Calculated properties

| Formula | Space group | Method | Formation enthalpy [eV per atom] | observed |
|---|---|---|---|---|
| cesium silver titanium selenide (CsAgTiSe3) | Cmcm | r2SCAN+rVV10 | -1.02 | - |
| F5O6Rb2V3 | Amm2 | r2SCAN meta-GGA | -2.77 | - |
| indium aluminum tungsten oxide (InAlWO6) | P4_2nm | r2SCAN meta-GGA | -2.43 | - |
| F3GeTl | Cm | rev-vdW-DF2 | -2.06 | - |
| lithium aluminum niobium oxide (Li3Al2Nb3O12) | R-3 | r2SCAN meta-GGA | -2.87 | - |
| BeCO3 | P21 | r2SCAN+rVV10 | -1.99 | BeCO3 (phase not stated): formation enthalpy -245 kcal/mol (298.15 K) |
| AsGeHf | P4/nmm | DFT (PBEsol) | -0.73 | - |
| titanium technetium silicide (TiTcSi4) | Cmmm | r2SCAN meta-GGA | -0.46 | - |
| Mg4Rh3P | Im-3m | r2SCAN meta-GGA | -0.41 | - |
| NaPd3Tl5 intermetallic | P6/mmm | r2SCAN meta-GGA | -0.17 | - |
| Ca2Hg2Po | P-3m1 | r2SCAN meta-GGA | -0.93 | - |
| lithium cobalt aluminum oxide (LiCoAl2O5) | P2/m | r2SCAN+U | -2.46 | - |